First-principles data

CuRh2O4 [Fd-3m], neutral Rh vacancy, 28-atom cell, from the pure elements by MACE-MPA-0 (machine-learned potential) => E_f 1.27 eV
Sn6Au3Ni2Pd [P-3m1] by r2SCAN meta-GGA => E_f -0.24 eV per atom
Pt2ZrSe6 [P-3m1], hafnium substitutional on zirconium (HfZr), 1 in 4 by r²SCAN+D3(BJ) => lattice parameter along the a axis 3.734 angstrom, lattice parameter c 16.77 angstrom, average distance from the dopant site to its 6 nearest neighbors 2.658 angstrom, change in average atomic volume 0.117 %
Ti2TaNbC4 [I4/mmm], neutral C vacancy (next to 1 Nb, 1 Ta and 4 Ti), 32-atom cell, from the pure elements by r²SCAN+SOC => E_f 0.91 eV
WTa3C4 [C2/m] by v2-sregTM => electronic density of states near the Fermi level (within about 0.4 eV) 0.347 states/eV per atom
ZnCoIr2 [R3m], (11-20) face, 8.1 Å film by DFT (PBEsol) => mean nearest-neighbour (NN) spacing 2.498 angstrom, slab thickness between the outermost nuclei 6.906 angstrom, shortest interatomic distance 2.405 angstrom
Ba6In2O [P21/c], neutral N interstitial, 36-atom cell, from the pure elements by DFT-LDA (remark: doubtful: it includes the strain energy of another functional's geometry) => E_f -2.70 eV
Zr3As2, (001) film, about 10 Å thick by WC => E_vac − EF 3.49 eV
MoTa2N3 [P-6m2], (11-20) face, 5.8 Å film by HISS => calculated electronic band gap 0.00 eV
PtSc3C [Imma], neutral antisite scandium on the platinum sublattice (ScPt), 30-atom cell, from the pure elements by r2SCAN meta-GGA => E_f 3.71 eV
MoNb2 [I4/mmm], (100) face, 8.0 Å film by DFT (PBEsol) => electronic density of states near the Fermi level (within about 0.2 eV) 1.055 states/eV per atom
Sn5GaMg4 [P4/mmm], (110) face, 9.4 Å film by DFT-LDA (remark: doubtful) => electronic density of states near the Fermi level (within about 0.2 eV) 0.327 states/eV per atom
Al6SO2Se6 [Imm2] by HSE06 hybrid DFT => enthalpy of mixing ΔH_mix from the Imm2 end members Al2SSe2 and Al2OSe2 1.463 meV per atom
M'-YTaO4 [P2/c] by GW (G0W0 from r²SCAN) => optical transition energy (median) 10.90 eV
AgCuLu2Ba2S6 [Amm2] by HSE06 hybrid DFT => threshold energy for strong absorption (10 per micrometer) 3.959 eV, spectral reflectance at 589 nm 21.11 %, real refractive index (589 nm) 2.700, k at 589 nm 0.000, real refractive index (193 nm) 2.286, k at 193 nm 1.636
Ti3V2N4 [C2/m], (001) surface, 12.4 Å film by DFT-LDA => electronic density of states near the Fermi level (within about 0.2 eV) 0.646 states/eV per atom
InCdAg3Au4 [Cm] by optB88-vdW => electronic density of states near the Fermi level (within about 0.4 eV) 0.304 states/eV per atom
Cu2Ni12PtAl [I4/mmm] by r2SCAN meta-GGA => magnetic moment per atom 0.43 μ_B/atom
Y2C electride [R-3m], (10-11) surface, 15.2 Å film by WC (remark: doubtful: it includes the strain energy of another functional's geometry) => surface energy σ 1.38 J m-2
Al8LaCa3 [R3m], neutral missing calcium atom (VCa) (next to 12 Al, 1 Ca and 3 La), 48-atom cell, from the pure elements by rev-vdW-DF2 (remark: doubtful: it includes the strain energy of another functional's geometry) => E_f 1.94 eV
SnIn6Ca [P4/mmm], magnesium substitutional on indium (MgIn) (site 1 of 2), 1 in 24 by PET-MAD-S 1.6 (machine-learned potential) => energy of substitution -0.03 eV
Sr6Sb3O2, (101) film, about 15 Å thick (on the ordered crystal's own axes), with S for the outermost O by DFT (PBEsol) => calculated electronic band gap 0.00 eV
SnGeO4 [C2/m], (001) face, 14.8 Å film by HSE06 hybrid DFT => surface energy σ 0.55 J m-2
SiSn [Pmna], (100) face, 4.2 Å film, hydrogen-capped by DFT (PBEsol) => electron affinity (EA) 3.32 eV